harmonic transition-state theory on optB88-vdW//rev-vdW-DF2 predicts that the reaction CH3CCH* + O* → CH2CCH* + OH* on Ir(100) (remark: the same calculation in rev-vdW-DF2 missed its lab check on barriers) has a log₁₀(k_1/s⁻¹), forward step, per site with θ = 1 for each adsorbed reactant, T = 200 °C of 1.9, a log₁₀(k_1/s⁻¹), forward step, per site with θ = 1 for each adsorbed reactant, T = 300 °C of 3.7, a log₁₀(k_1/s⁻¹), forward step, per site with θ = 1 for each adsorbed reactant, T = 400 °C of 5.1 and a log10 of the backward rate constant in site⁻¹ s⁻¹ at 300 °C and unit coverages of 3.3. DFT-r2SCAN predicts that an O atom (bonded to 2 Ga and 1 Zn at 1.83 to 1.99 Å) in amorphous Ga-Zn oxide (Ga:Zn = 1:1) (defect-free, quenched sample 4) (remark: such values missed their lab check; a learned potential made the glass; the sign means little, as η is near 1) has a ¹⁷O quadrupolar coupling constant C_Q of -4.78 MHz and a quadrupolar asymmetry parameter η_Q of 0.98. RPBE predicts that diffusion of the Si self-interstitial along the Σ5 (310)[001] symmetric tilt grain boundary in fluorite CoSi2 (remark: not checked against measurements; the defect's lowest form includes an antisite, and might come apart; may depend on the cell's width) has an activation energy for migration along [13̄0] of 2.07 eV. rev-vdW-DF2 predicts that Cu(dmap)2 adsorbed on Al/Cu-terminated η2-CuAl(001) (axes b < c < a) (dmap: 1-dimethylamino-2-propoxide) has an adsorption-induced change in zero-point energy of 0.05 eV, a net Bader charge of the adsorbate of -1.62 e, a work-function difference between the surface with and without the adsorbate, one adsorbate per 1.48 nm² of -1.39 eV and a harmonic ν_max of the adsorbate of 3056 cm⁻¹. HSE06 on r2SCAN geometries gives an O atom (bonded to 3 Ga at 1.88 to 1.90 Å) in amorphous Ga-Zn-O with Ga:Zn = 2:1 (defect-free, quenched sample 4) (remark: such values missed their lab check; a learned potential made the glass) a ¹⁷O quadrupolar coupling constant C_Q of 6.20 MHz. DFT-PBEsol predicts that the band of the O-H stretch of OH bonded to Hf (the highest in wavenumber of 3 such; one mode per cell) at the reacting site after the step O-Hf(NEtMe)(OH)2* + H2O → O-Hf(OH)3* + HNEtMe (earlier: Hf(NEtMe)4 binds at O-H and loses NEtMe as HNEtMe, then H2O replaces the grafted group's NEtMe with OH, releasing HNEtMe (twice)) on α-cristobalite SiO2(101) with 4.9 single silanols per nm² (1.6 nm² cell) (remark: not checked against measurements; the product may have lower forms) has an infrared intensity per cell for polarization perpendicular to the surface of 120 km/mol. LAK on r2SCAN geometries gives an O atom (bonded to 3 Ga; 2.57 Å from the defect) at an O vacancy (charge +2; the missing O was bonded to 1 In, 2 Ga and 1 Zn; nearest metals Ga at 2.1 Å, Ga at 2.3 Å, In at 2.7 Å, Ga at 3.0 Å and Zn at 3.0 Å) in amorphous 2:1:1 indium-gallium-zinc oxide (remark: such values missed their lab check; a learned potential made the glass; includes a lasting rearrangement of the glass) a ¹⁷O quadrupolar coupling constant C_Q of 5.33 MHz. DFT-r2SCAN predicts that C1 Si1 (P6₃mc) (6H polytype, in tension along [10-10], other stresses relaxed) has a min. Si-C distance at max. stress (neighbors defined at zero strain) of 1.87 Å and a maximum Si–C bond length at peak stress (bonds as defined in the unstrained crystal) of 2.23 Å.